r2SCAN+rVV10 run on (101) surface of α-cristobalite SiO2 with 4.9 Si–H bonds per nm², reaction Si-H* + SiMe3(NMe2) → Si-SiMe3* + HNMe2 (SiMe3(NMe2) = (dimethylamino)trimethylsilane), 1.63 nm² cell finished: length of the new Si-Si bond in the product = 2.35 Å
r2SCAN+rVV10 run on otherwise Br-terminated Si(001)-(2×1), reaction SiH3CH3(g) → SiH2CH3* + H* (dissociative adsorption) at the two atoms of one dimer (bare Si and bare Si), 2.36 nm² cell finished: product-state bond length of the newly formed Si–Si bond = 2.37 Å, length of the newly formed H-Si bond in the product = 1.49 Å
r2SCAN+rVV10 run on otherwise hydrogen-covered 4H-SiC(11-20), reaction SiCl2(g) → SiCl2* (addition to dangling bonds; the Si atom bridges the two sites) at two bonded surface atoms (bare Si and bare C), 1.07 nm² cell finished: product-state bond length of the newly formed Si–Si bond = 2.26 Å, length of the newly formed Si-C bond in the product = 1.91 Å
r2SCAN+rVV10 run on clean Si(001)-2x1, one subsurface Ge just under the site, reaction SiH3CH3(g) → SiH2CH3* + H* (dissociative adsorption) at the two atoms of one dimer (bare Si and bare Si), 2.36 nm² cell finished: product-state bond length of the newly formed Si–Si bond = 2.34 Å, length of the newly formed H-Si bond in the product = 1.49 Å
r2SCAN+rVV10 run on clean Si(001)-2x1, one subsurface As just under the site, reaction SiH2Cl2(g) → SiHCl2* + H* (dissociative adsorption) at the two atoms of one dimer (bare Si and bare Si), 2.36 nm² cell finished: product-state bond length of the newly formed Si–Si bond = 2.33 Å, length of the newly formed H-Si bond in the product = 1.49 Å
r2SCAN+rVV10 run on otherwise H-covered Si(001)-2×1, with one Sb atom in the nearest like top site that isn't bonded to the site, reaction SiHCl3(g) → SiHCl2* + Cl* (dissociative adsorption) at the two atoms of one dimer (bare Si and bare Si), no H on Sb, 2.36 nm² cell finished: product-state bond length of the newly formed Si–Si bond = 2.34 Å, length of the newly formed Cl-Si bond in the product = 2.08 Å
r2SCAN+rVV10 run on clean Si(001)-(2×1) with a single substitutional P in the top layer, at the nearest equivalent site not directly bonded to the reaction site, reaction SiH2Cl2(g) → SiHCl2* + H* (dissociative adsorption) at the two atoms of one dimer (bare Si and bare Si), 2.36 nm² cell finished: product-state bond length of the newly formed Si–Si bond = 2.33 Å, length of the newly formed H-Si bond in the product = 1.49 Å
r2SCAN+rVV10 run on clean Si0.25Ge0.75(001) 2x1, reaction SiH4(g) → SiH3* + H* (dissociative adsorption) at the two atoms of one dimer (bare Si and bare Si), 2.51 nm² cell (remark: one random arrangement of the alloy) finished: product-state bond length of the newly formed Si–Si bond = 2.33 Å, length of the newly formed H-Si bond in the product = 1.49 Å
r2SCAN+rVV10 run on unpassivated, adsorbate-free Si(001) surface, 2×1, reaction SiH2Cl2(g) → SiHCl2* + H* (dissociative adsorption; SiHCl2 goes to the Si atom and H to the Ga atom) at the two atoms of one dimer (bare Si and bare Ga), 2.36 nm² cell finished: product-state bond length of the newly formed Si–Si bond = 2.34 Å, length of the newly formed H-Ga bond in the product = 1.55 Å
r2SCAN+rVV10 run on Si(001)-2×1 with H background coverage around the reaction site and one Sn surface atom at the nearest like site not bonded to that site, reaction SiH2Cl2(g) → SiH2Cl* + Cl* (dissociative adsorption) at the two atoms of one dimer (bare Si and bare Si), 2.36 nm² cell finished: product-state bond length of the newly formed Si–Si bond = 2.33 Å, length of the newly formed Cl-Si bond in the product = 2.09 Å